The reaction O-H* + HfCl4 → O-HfCl3* + HCl at a full inhibitor layer of (dimethylamino)trimethylsilane (bound by SiMe3(NMe2) + H* → SiC3H9* + C2H7N; 2.8 per nm²) on wurtzite CoO(0001) with 5.7 bridging OH per nm² (a model of native cobalt oxide) (simulation cell cross-section 1.40 nm²) was studied in HSE06-D3(BJ)//r2SCAN+rVV10 (remark: not checked against measurements; from a constrained structure, not a true saddle; the inhibitors move aside, over an unknown barrier; the top may be a constrained point on the way into the layer), where its ETS − E(separated reactants) equals 1.02 eV and its change in transition-state energy on inhibition, inhibited minus uninhibited, most favourable site on each surface equals 3.73 eV. The reaction HfCl4 → HfCl3* + Cl* at a full inhibitor layer of p-toluidine (bound by toluidine → C7H8N* + ½ H2; 1.9 per nm²), less one molecule per cell, on bare Ru(0001) slab (simulation cell cross-section 1.57 nm²) was studied in r2SCAN+rVV10 (remark: not checked against measurements), where its ETS − E(separated reactants) equals -3.07 eV, its barrier height measured from the adsorbed state equals 0.03 eV, its change in transition-state energy on inhibition, inhibited minus uninhibited, most favourable site on each surface equals -0.25 eV and its adsorbed-product state energy with respect to the isolated reactants equals -3.46 eV. Within rev-vdW-DF2//r2SCAN+rVV10, the reaction [C4H9S]* + InCp → C5H5* + [C4H9S]In (InCp = (cyclopentadienyl)indium) at a full inhibitor layer of butanethiol (bound by BuSH → C4H9S* + ½ H2; 5.6 per nm²) on bare TiN(100) (1.78 nm² cell) (remark: not checked against measurements; from a constrained structure, not a true saddle; the reference layer relaxed to a lower form) is found to have an ETS − E(separated reactants) of 3.50 eV and a barrier height measured from the adsorbed state of 3.74 eV. The reaction Ru(EtCp)2 → Ru(EtCp)* + EtCp* (Ru(EtCp)2 = bis(ethylcyclopentadienyl)ruthenium) at a full inhibitor layer of 1,2-ethanedithiol (bound by ethanedithiol → C2H5S2* + ½ H2; 6.1 per nm²), less one molecule per cell, on bare Cu(111) slab (simulation cell cross-section 1.48 nm²) was studied in rev-vdW-DF2//r2SCAN+rVV10 (remark: not checked against measurements; a surface atom is drawn up, over an unknown barrier; from a constrained structure, not a true saddle; the reference layer relaxed to a lower form), where its ETS − E(separated reactants) equals 2.85 eV and its barrier height measured from the adsorbed state equals 3.60 eV. Within ωB97M-V//r2SCAN+rVV10, the reaction [C3H3N2]H* + Hf(NMe2)4 → [C3H3N2]Hf(NMe2)3* + HNMe2 (Hf(NMe2)4 = tetrakis(dimethylamido)hafnium) at a full inhibitor layer of imidazole (bound by imidazole + OH* → C3H3N2* + H2O; 3.3 per nm²), less one molecule per cell, on amorphous HfO₂ surface bearing 6.7 OH groups per nm² (simulation cell cross-section 1.19 nm²) (remark: not checked against measurements; an unconfirmed saddle; one patch of a glass that a learned potential made; other bonds change too) is found to have an ETS − E(separated reactants) of -1.18 eV and a barrier height measured from the adsorbed state of 0.24 eV. Within optB88-vdW//r2SCAN+rVV10, the reaction [C8H17S]* + MoO2Cl2 → Cl* + [C8H17S]MoO2Cl at a full inhibitor layer of 1-octanethiol (bound by OctSH → C8H17S* + ½ H2; 5.9 per nm²), less one molecule per cell, on bare Mo(110) (1.54 nm² cell) (remark: not checked against measurements; the reference layer relaxed to a lower form; the top may be a constrained point on the way into the layer) is found to have an ETS − E(separated reactants) of -0.15 eV. Within rev-vdW-DF2//r2SCAN+rVV10, the reaction C10H23OSi* + H2 → C10H24OSi + H* at a full inhibitor layer of (dimethylamino)dimethyl(octyl)silane (bound by SiMe2(nOct)(NMe2) + H* → SiC10H23* + C2H7N; 2.7 per nm²) on amorphous Al₂O₃ surface bearing 7.2 OH groups per nm² (simulation cell cross-section 1.11 nm²) (remark: r2SCAN+rVV10 missed its lab check on layers' densities and losses; crowded by its periodic images; one patch of a glass that a learned potential made; the slab has a lower form) is found to have an ETS − E(separated reactants) of 1.65 eV. The reaction Ru(tmm)(CO)3 → C7H5O3Ru* + H* (by C-H scission; Ru(tmm)(CO)3 = tricarbonyl(trimethylenemethane)ruthenium) at a full inhibitor layer of aniline (bound by aniline → C6H6N* + ½ H2; 2.7 per nm²) on bare W(110) slab (simulation cell cross-section 1.48 nm²) was studied in rev-vdW-DF2//r2SCAN+rVV10 (remark: not checked against measurements; an unconfirmed saddle), where its ETS − E(separated reactants) equals 1.09 eV, its barrier height measured from the adsorbed state equals 1.70 eV and its change in transition-state energy on inhibition, inhibited minus uninhibited, most favourable site on each surface equals 6.09 eV. The reaction O-H* + Ru(EtCp)2 → O-Ru(EtCp)* + EtCpH (Ru(EtCp)2 = bis(ethylcyclopentadienyl)ruthenium) at a full inhibitor layer of phenol (bound by phenol + OH* → C6H5O* + H2O; 4.1 per nm²), less one molecule per cell, on amorphous SiO₂ surface bearing 4.1 OH groups per nm² (simulation cell cross-section 1.45 nm²) was studied in HSE06-D3(BJ)//r2SCAN+rVV10 (remark: not checked against measurements; from a constrained structure, not a true saddle; one patch of a glass that a learned potential made; the slab has a lower form), where its ETS − E(separated reactants) equals 5.50 eV and its barrier height measured from the adsorbed state equals 6.43 eV. The reaction MoOCl4 → MoOCl3* + Cl* (opening one of the surface's Si-Si bonds) on H-terminated Si(100)-(2×1), one H per surface dimer atom (simulation cell cross-section 1.18 nm²) was studied in rev-vdW-DF2//r2SCAN+rVV10 (remark: r2SCAN+rVV10 missed its lab check on barriers; a higher saddle may lie on the way; a spin crossing wasn't calculated; an unconfirmed saddle; its electronic state is in doubt; the path was followed in a higher electronic state), where its ETS − E(separated reactants) equals 0.37 eV. Within RPBE//r2SCAN+rVV10, the reaction Ru(chd)(CO)3 → Ru(chd)(CO)2* + CO (Ru(chd)(CO)3 = tricarbonyl(1,3-cyclohexadiene)ruthenium) on disordered RuO₂/Ru(0001) with 3.8 OH nm⁻², a stand-in for ruthenium's native oxide (simulation cell cross-section 1.57 nm²) (remark: r2SCAN+rVV10 missed its lab check on barriers; a structure isn't fully relaxed; its electronic state is in doubt; one patch of a glass that a learned potential made; other bonds change too) is found to have an ETS − E(separated reactants) of 1.67 eV and a largest barrier from a minimum on the path itself of 1.02 eV.